Hf2TeSH2Br2 [Pm, #6] by DD-RSH-CAM -> computed min. direct gap 2.599 eV, median optical transition energy E_med 6.148 eV
KCu4Bi3 [P4/mmm] by WC -> volume 22.2 A^3/atom